{"formula": "BaAu2BiP", "sg": "P21/m", "xc": "r²SCAN+rVV10", "unscreened Drude plasma energy [eV]": 3.84, "minimum Drude plasma frequency over polarization directions [eV]": 0.82, "energy of the lowest-lying plasmon [eV]": 11.13, "solar energy absorption of an opaque layer [%]": 50, "T_lum (film thickness 10 nm) [%]": 26, "spectral width of the hyperbolic regime [eV]": 0.90}
{"formula": "YLi3Br4Cl2", "sg": "No. 5", "xc": "r²SCAN+rVV10", "n-type DOS effective mass [m_e]": 3.2, "effective density of states in the conduction band at 300 K [cm⁻³]": 1.4e+20, "splitting between the lowest and second-lowest conduction bands [eV]": 0.05, "mh* [m_e]": 1.3, "density-of-states mass md* for holes [m_e]": 2.2, "valence band effective density of states Nv at 300 K [cm⁻³]": 8.2e+19}
{"formula": "Nd2Tc2O7", "sg": "Fd-3m", "xc": "DFT (r2SCAN)", "remark": "4f levels left out; 4f moments left out", "band gap pressure coefficient [meV/GPa]": -6.3, "computed volumetric deformation potential of the energy gap [eV]": 1.25, "computed change in the smallest direct energy gap per unit volumetric strain [eV]": 1.55, "d ln M/d ln V": 0.25, "bulk modulus of elasticity [GPa]": 197}
{"formula": "Ta2GaN (tantalum gallium nitride)", "sg": "No. 194", "xc": "DFT (r2SCAN)", "electron occupation of the 2p subshell per nitrogen atom": 4.1, "barycentre of the filled part of the N 2p band referenced to the Fermi energy [eV]": -6.60}